When the band of the bend of OH bonded to Si (mixed with the Si-O stretch of OH bonded to Si; one mode per cell) at the reacting site after the step O-H* + O-SiCl3* → (O)2SiCl2* + HCl (earlier: SiCl4 binds at O-H and loses Cl as HCl) on amorphous SiO2 surface with 4.1 OH groups per nm² (simulation cell of 1.5 nm²) is calculated with r2SCAN+rVV10 (remark: one small patch, and a learned potential made the glass; the product may have lower forms), the contribution of the assigned motion to the band is 58 %.